DFT results

r²SCAN+rVV10 run on monoclinic C14H12ClNO in Pc finished: stiffness coefficient c46 = 0.1 GPa
r2SCAN run on orthorhombic MgSiN2 in Pna21 finished: stiffness coefficient c44 = 132 GPa, stiffness coefficient c55 = 93.7 GPa, stiffness coefficient c66 = 140 GPa
r²SCAN+U run on Zn2FeV3O8 in R-3m finished: stiffness coefficient c11 = 299 GPa, stiffness coefficient c12 = 141 GPa, stiffness coefficient c13 = 129 GPa, stiffness coefficient c33 = 287 GPa, stiffness coefficient c44 = 58.5 GPa, stiffness coefficient c14 = 14.4 GPa
r2SCAN run on monoclinic Al2TaW in Pm finished: stiffness coefficient c11 = 373 GPa, stiffness coefficient c12 = 123 GPa, stiffness coefficient c13 = 94.7 GPa, stiffness coefficient c22 = 317 GPa, stiffness coefficient c23 = 107 GPa, stiffness coefficient c33 = 326 GPa